Computed values

hydroxylated (101) face of α-cristobalite SiO₂ with 4.9 OH nm⁻² present as single silanols, band of the Mo-Cl stretch of Cl bonded to Mo (one mode per cell) at the reacting site after the step O-MoCl3(OH)* + H2O → O-MoCl2(OH)2* + HCl (earlier: MoCl5 binds at O-H and loses Cl as HCl, then H2O replaces the grafted group's Cl with OH, releasing HCl), 1.6 nm² supercell by r²SCAN+rVV10 (remark: the product may have lower forms) -> mean bond distance of the stretching bonds 2.272 Å, Cartesian IFC between the bonded atoms in the bond direction 14.0 eV/Å²